DFT results

When Rb2TeI4Br2 [C2/m, No. 12] is calculated with hybrid DFT (HSE06), the calculated band gap is 2.04 eV. We ran DFT (r2SCAN) on ZrZn16 [Cmcm, No. 63] and found that its calculated band gap is 0.00 eV. We ran DFT (r2SCAN) on La2RuZn6 [C2/m, No. 12] and found that its calculated band gap is 0.00 eV. When Ca2MgFeSi4O12 [C2, No. 5] is calculated with hybrid DFT (HSE06), the calculated band gap is 3.85 eV.